MgTa$_{2}$S$_{4}$ (Imm2, no. 44), 8 GPa | HSE06 hybrid DFT | maximum first-shell bond length around magnesium: 2.531 Å | ΔV/V$_{0}$: -6.542 %